Simulation summary

formula & space group & system & functional & remark & substitution energy E_sub [eV] \\
\hline
Ba₃Pb₅ & Cmcm & Ga_{Pb} (11-fold site), site fraction 1/20 & r²SCAN & - & 0.32 \\
tetradymite (Bi2Te2S) & R-3m & Si substituting for Bi, 1 in 14 & rVV10 & - & 1.43 \\
Ti₃Se₂ & I4/mmm & Cl_{Se}, site fraction 1/10 & HSE06+D3(BJ) & doubtful: it includes the strain energy of another functional's geometry & 0.35 \\
Ge₂O₃ & - & Se_{O} in a sheet, site fraction 1/18 & r²SCAN & - & 3.54 \\
In₆NP₄As & R3 & S_{P} (site 2 of 2), site fraction 1/8 & HSE06 & doubtful: it includes the strain energy of another functional's geometry & -0.05 \\
MgPd₂Ga & P6₃/mmc & Sn_{Ga}, site fraction 1/8 & HSE06 & doubtful: it includes the strain energy of another functional's geometry & 0.31 \\
beta-MgMoO4 & C2/m & W substituting for Mo (site 2 of 2), 1 in 4 & r²SCAN & - & -0.69 \\
scheelite-type scandium orthovanadate & - & Pt_{V}, site fraction 1/4 & r²SCAN & - & 8.93 \\
Ti₂Pd₃In & P3̄m1 & Zr_{Ti} (next to 3 In, 8 Pd and 3 Ti), site fraction 1/12 & PBEsol & - & -0.27 \\
La5Si3O & Fmmm & F substituting for O, 1 in 4 & PBEsol & - & 0.26 \\
Pd6BBi2 & Fm-3m & Ge substituting for Bi, 1 in 8 & r²SCAN & doubtful & 0.15 \\
CaRuFeP₂ & I4̄m2 & Te_{P}, site fraction 1/10 & HSE06 & - & 2.03 \\